Relaxed structures from a DFT study of a recoiling O atom in HfO2; monoclinic baddeleyite structure, axes a < b < c, β = 99°, bonded to 3 Hf, 192-atom cell at 0 K, 55° from pointing at a bonded neighbour, on a line that passes 0.8 Å from the O atom 2.7 Å ahead

They can include metastable forms, forms that only their symmetry keeps from distorting, and reference structures, such as a clean host or a free molecule. Many lattices were held, and may come from another functional. Learned potentials proposed many of the starting structures, and made any amorphous part.

A supercell after a recoil (64 Hf and 128 O atoms), relaxed in r2SCAN:
192
Lattice="8.4685 0 10.3744 6.806 -5.1587 -10.4056 10.183 10.3175 -0.0208" pbc="T T T"
Hf 10.644 -0.174 -9.311
Hf 15.726 4.99 -9.259
Hf 7.593 -2.562 -8.762
Hf 12.964 2.327 -8.841
O 9.438 -1.791 -8.704
O 14.537 3.587 -8.485
O 13.553 0.373 -8.434
O 11.194 1.305 -7.916
O 6.107 -3.809 -7.843
O 11.666 -1.279 -7.694
O 16.866 3.995 -7.654
O 8.542 -3.571 -7.189
Hf 10.183 -2.355 -6.724
O 13.439 2.064 -6.713
Hf 15.269 2.905 -6.63
Hf 12.504 0.278 -6.42
Hf 17.479 5.424 -6.267
O 8.967 -0.889 -6.026
O 14.164 -0.81 -6.016
O 19.15 4.286 -5.96
O 14.176 4.497 -5.982
O 10.81 -3.801 -5.322
O 10.833 1.345 -5.329
O 15.911 1.386 -5.278
O 15.934 6.567 -5.274
O 11.328 -1.309 -5.112
O 11.318 3.875 -5.079
O 6.212 -1.254 -5.043
O 16.423 3.899 -5.046
O 13.107 0.832 -4.372
O 8.075 0.955 -4.392
O 18.276 6.146 -4.443
O 13.102 6.064 -4.334
Hf 4.641 -0.154 -4.069
Hf 9.799 -0.166 -4.147
Hf 14.838 -0.167 -4.106
Hf 9.738 4.98 -4.126
Hf 14.829 5.022 -4.082
Hf 19.939 4.984 -4.124
Hf 6.883 -2.719 -3.653
Hf 11.963 -2.745 -3.688
Hf 6.864 2.432 -3.657
Hf 11.968 2.379 -3.707
Hf 17.055 2.418 -3.655
Hf 11.914 7.544 -3.644
O 13.703 -1.707 -3.391
O 8.589 -1.634 -3.392
O 13.693 3.46 -3.436
O 18.758 3.516 -3.382
O 3.439 -1.63 -3.321
O 8.519 3.576 -3.325
O 10.418 -3.859 -2.706
O 5.3 1.312 -2.685
O 10.373 1.298 -2.711
O 15.493 1.287 -2.694
O 10.381 6.419 -2.686
O 15.479 6.497 -2.69
O 5.779 -1.191 -2.453
O 10.908 -1.205 -2.496
O 15.972 -1.227 -2.452
O 10.882 3.93 -2.479
O 21.103 3.939 -2.507
O 15.976 3.967 -2.478
O 12.736 -3.417 -1.779
O 7.597 1.783 -1.76
O 12.696 1.761 -1.8
O 17.787 1.783 -1.759
O 12.691 6.937 -1.754
O 17.815 6.917 -1.812
Hf 9.341 -2.315 -1.517
Hf 14.406 -2.305 -1.505
Hf 14.408 2.842 -1.522
Hf 19.53 2.845 -1.515
Hf 9.303 2.903 -1.458
Hf 14.391 7.987 -1.511
Hf 6.467 0.271 -1.083
Hf 11.49 0.294 -1.094
Hf 16.626 0.269 -1.069
Hf 11.513 5.399 -1.051
Hf 16.645 5.41 -1.084
Hf 21.732 5.407 -1.09
O 8.163 -0.815 -0.808
O 13.197 -0.818 -0.817
O 18.339 -0.8 -0.843
O 13.248 4.335 -0.807
O 18.37 4.347 -0.826
O 23.456 4.339 -0.783
O 8.044 4.332 -0.68
O 3.025 -0.744 -0.646
O 4.834 1.322 -0.085
O 20.187 1.318 -0.118
O 9.912 1.386 -0.102
O 15.035 1.391 -0.104
O 10.058 6.523 -0.067
O 15.081 6.517 -0.118
O 20.186 6.527 -0.13
O 15.384 -3.803 0.014
O 5.406 -1.337 0.123
O 10.457 -1.276 0.119
O 15.471 -1.237 0.12
O 5.353 3.822 0.105
O 20.675 3.849 0.093
O 10.435 3.899 0.113
O 15.571 3.874 0.106
O 7.577 6.825 0.161
O 10.499 9.068 0.181
O 17.34 0.849 0.828
O 12.216 0.959 0.798
O 17.417 6.043 0.773
O 12.338 6.118 0.821
O 22.525 6.128 0.779
O 7.113 0.82 0.851
Hf 4.028 -0.275 1.139
Hf 8.895 -0.173 1.098
Hf 13.902 -0.1 1.068
Hf 19.13 4.944 1.071
Hf 13.989 4.974 1.077
Hf 8.589 5.149 1.173
Hf 11.11 -2.741 1.52
Hf 6.045 2.418 1.531
Hf 16.198 2.401 1.518
Hf 11.023 2.482 1.524
Hf 16.258 7.489 1.506
Hf 11.109 7.566 1.53
O 7.845 3.283 1.748
O 7.753 -1.694 1.794
O 12.815 -1.636 1.82
O 12.779 3.501 1.796
O 17.908 3.475 1.761
O 12.797 8.786 1.836
O 4.45 1.23 2.494
O 9.531 1.274 2.517
O 14.595 1.291 2.501
O 14.644 6.446 2.472
O 9.501 6.542 2.525
O 19.745 6.455 2.46
O 10.038 -1.204 2.731
O 15.111 -1.186 2.737
O 15.105 3.92 2.688
O 9.999 4.002 2.75
O 20.219 3.966 2.688
O 15.192 9.055 2.698
O 16.997 6.845 3.327
O 16.932 1.747 3.388
O 11.804 1.783 3.435
O 11.854 6.91 3.397
O 21.993 6.966 3.423
O 6.724 1.783 3.456
Hf 18.69 2.808 3.65
Hf 13.508 -2.308 3.728
Hf 8.483 2.815 3.699
Hf 13.522 2.842 3.677
Hf 13.544 8.001 3.673
Hf 18.669 7.975 3.663
Hf 5.591 0.254 4.139
Hf 10.65 0.269 4.145
Hf 15.764 0.302 4.145
Hf 10.647 5.432 4.129
Hf 15.779 5.39 4.075
Hf 20.858 5.408 4.104
O 7.264 -0.882 4.42
O 12.374 -0.789 4.425
O 17.452 4.257 4.39
O 12.37 4.353 4.398
O 9.081 1.357 5.119
O 14.185 1.388 5.103
O 14.185 6.513 5.052
O 19.296 6.518 5.067
O 9.581 -1.298 5.339
O 14.687 3.883 5.302
O 14.671 9.042 5.262
O 9.62 3.868 5.355
O 16.58 6.148 5.808
O 6.297 0.884 6.02
O 11.414 6.084 6.025
O 11.38 0.9 6.054
Hf 7.98 -0.237 6.312
Hf 13.097 4.969 6.275
Hf 15.316 7.527 6.605
Hf 10.209 2.397 6.751
O 11.931 3.453 6.999
O 16.97 8.646 7.035
O 8.631 1.244 7.717
O 13.733 6.481 7.656
O 14.23 3.962 7.885
O 19.272 9.027 7.906
O 16.16 6.589 8.197
O 10.938 1.719 8.699
Hf 12.664 2.814 8.888
Hf 17.542 7.799 8.973
Hf 9.733 0.107 9.202
Hf 14.874 5.448 9.247
